Computed values

Fm-3m K₂SiF₆ (111)/C2/m In₂Ge₂O₇ (110) heterojunction by r2SCAN+rVV10 with HSE06 band edges -> valence band step from the substrate to the film -2.10 eV, conduction band step from the substrate to the film 4.22 eV
F-43m AlP (110)/Fm-3m CeO₂ (110) heterojunction by r2SCAN+rVV10 with HSE06 band edges -> valence band step from the substrate to the film 2.20 eV, conduction band step from the substrate to the film 0.984 eV
I-43d Bi₄Si₃O₁₂ (110)/Fm-3m Na₂Te (110) heterojunction by r2SCAN+rVV10 with HSE06 band edges -> valence band step from the substrate to the film -1.53 eV, conduction band step from the substrate to the film 0.589 eV
Pm-3m KTaO₃ (110)/Pm-3m UO₃ (110) heterojunction, coincidence cell 2 by r2SCAN+rVV10 with HSE06 band edges -> valence band step from the substrate to the film -0.432 eV, conduction band step from the substrate to the film 0.660 eV